Simulation summary

Task: estimate the WC result for orthorhombic MnNi2Zn (Pmmm).
Answer: DOS within ~0.2 eV of E_F 0.450 states/eV per atom, mean magnitude of the group velocity on the Fermi surface 4.429 10⁵ m/s, electron spin polarization in an energy window around E_F 4.84 % and maximum spin magnetic moment on a single atom 3.332 Bohr magnetons

Task: estimate the WC result for tetragonal VZr2N3 (I4/mmm).
Answer: DOS within ~0.2 eV of E_F 0.538 states/eV per atom, electron spin polarization in an energy window around E_F 32.76 % and maximum spin magnetic moment on a single atom 1.264 Bohr magnetons

Task: estimate the WC result for ReRu (P3m1) (+3% biaxial strain in the (0001) plane, other dimensions held).
Answer: DOS within ~0.2 eV of E_F 0.791 states/eV per atom

Task: estimate the DFT-PBE result for a sheet of TiTaS2Te2 (on the lattice of HfTaS2Te2).
Answer: DOS within ~0.2 eV of E_F 0.631 states/eV per atom

Task: estimate the DFT (LDA) result for monoclinic IrPdNi2Si2Ge2 (Pm).
Answer: DOS within ~0.2 eV of E_F 0.302 states/eV per atom

Task: estimate the LAK result for Ta4BC (I422) (+2.25% shear strain between [001] and [100]).
Answer: DOS within ~0.2 eV of E_F 0.413 states/eV per atom

Q: What does DFT-PBEsol give for BaCaNb2O6 (P4/mmm) (+0.75% uniaxial strain along [100]) (remark: doubtful)?
A: The DOS within ~0.2 eV of E_F is 0.244 states/eV per atom.

Q: What does rev-vdW-DF2 give for cubic PtSi (P2_13)?
A: The DOS within ~0.2 eV of E_F is 0.227 states/eV per atom.

Q: What does MS2 give for Ge2Ga2Se5 (P-3m1)?
A: The DOS within ~0.2 eV of E_F is 0.152 states/eV per atom.

Q: What does RPBE give for orthorhombic PtPdSi2 (Pmn2_1)?
A: The DOS within ~0.2 eV of E_F is 0.272 states/eV per atom.

Q: What does DFT-PBE give for hexagonal Ir3Ni3GeSi2 (P-6)?
A: The DOS within ~0.2 eV of E_F is 0.563 states/eV per atom.

Task: estimate the DFT-PBEsol result for hexagonal AlV (P-6m2) ((0001) in-plane biaxial strain of -0.75%).
Answer: DOS within ~0.2 eV of E_F 0.674 states/eV per atom, elastic strain energy 1.832 meV atom⁻¹ and half-trace of the in-plane stress tensor (compression negative) -2.728 GPa

Q: What does DFT (LDA) give for LaY (P-6m2) (+1.2% biaxial strain in the (0001) plane)?
A: The DOS within ~0.2 eV of E_F is 1.750 states/eV per atom, the mean magnitude of the group velocity on the Fermi surface is 2.889 10⁵ m/s, the elastic strain energy is 2.002 meV atom⁻¹ and the half-trace of the in-plane stress tensor (compression negative) is 0.804 GPa.

Task: estimate the optB88-vdW result for eta-Cu2In (fixed Ni2In cell).
Answer: DOS within ~0.2 eV of E_F 0.182 states/eV per atom

Q: What does DFT-PBE give for monoclinic Ag2In2Si (Cm) (under 16 GPa)?
A: The DOS within ~0.2 eV of E_F is 0.324 states/eV per atom.

Task: estimate the DFT (LDA) result for monoclinic ordered PdNiGe0.5Si1.5 (Pm).
Answer: DOS within ~0.2 eV of E_F 0.298 states/eV per atom

Q: What does revPBE+D3(BJ) give for cubic Sn (Fm-3m)?
A: The DOS within ~0.2 eV of E_F is 0.513 states/eV per atom, the mean magnitude of the group velocity on the Fermi surface is 15.59 10⁵ m/s, the elastic tensor component C11 is 53.95 GPa, the elastic tensor component C12 is 54.71 GPa and the elastic tensor component C44 is 18.34 GPa.

Task: estimate the PW91 result for tetragonal Ti4O5 (I4/m).
Answer: DOS within ~0.2 eV of E_F 0.446 states/eV per atom

Task: estimate the DFT (r2SCAN) result for orthorhombic NaCuInS3 (Imm2).
Answer: DOS within ~0.2 eV of E_F 0.360 states/eV per atom

Q: What does DFT-PBEsol give for GeBiGaSe4 (I-4m2)?
A: The DOS within ~0.2 eV of E_F is 0.162 states/eV per atom.

Task: estimate the r²SCAN+D3(BJ) result for trigonal SnSbCl (P3m1) (under 2 GPa) (remark: doubtful).
Answer: DOS within ~0.2 eV of E_F 0.147 states/eV per atom

Task: estimate the TPSS result for tetragonal Co2PtPd2Si5 (P4mm).
Answer: DOS within ~0.2 eV of E_F 0.483 states/eV per atom

Q: What does DFT-PBE give for NbOS (Cmmm) (on the lattice of NbOSe)?
A: The DOS within ~0.2 eV of E_F is 0.580 states/eV per atom.

Task: estimate the DFT-PBE result for tetragonal BaZrGa6 (P4/mmm).
Answer: DOS within ~0.2 eV of E_F 0.499 states/eV per atom

Q: What does SCAN give for orthorhombic ordered Ta0.25Nb0.75P (Pmm2) (remark: doubtful: the k-mesh, or the interpolation on it, may be too coarse)?
A: The DOS within ~0.2 eV of E_F is 0.103 states/eV per atom.

Q: What does DFT (r2SCAN) give for TiMo3N4 (C2/m)?
A: The DOS within ~0.2 eV of E_F is 0.393 states/eV per atom.

Task: estimate the SCAN result for rhombohedral VAlO3 (R32) (remark: doubtful: the average over energy may be far from the value at the Fermi level itself, and can even change the other way).
Answer: DOS within ~0.2 eV of E_F 0.521 states/eV per atom

Q: What does DFT (r2SCAN) give for IrRuNi2Si4 (Pm)?
A: The DOS within ~0.2 eV of E_F is 0.329 states/eV per atom.

Task: estimate the PBE+SOC result for a two-dimensional (2D) nanosheet of MoReS4 (uniaxially strained in-plane by +0.5%, normal to a shortest lattice vector).
Answer: DOS within ~0.2 eV of E_F 0.551 states/eV per atom

Q: What does SCAN give for α′-Ag3In (remark: doubtful)?
A: The DOS within ~0.2 eV of E_F is 0.287 states/eV per atom.

Task: estimate the PBEsol+D3(BJ) result for InAs (P4/mmm) (remark: doubtful).
Answer: DOS within ~0.2 eV of E_F 0.421 states/eV per atom and mean magnitude of the group velocity on the Fermi surface 12.40 10⁵ m/s

Task: estimate the revPBE result for TaMo (Pm-3m) (+0.5% biaxial strain in the (111) plane).
Answer: DOS within ~0.2 eV of E_F 0.661 states/eV per atom, mean magnitude of the group velocity on the Fermi surface 7.182 10⁵ m/s, elastic strain energy 0.777 meV atom⁻¹ and half-trace of the in-plane stress tensor (compression negative) 1.349 GPa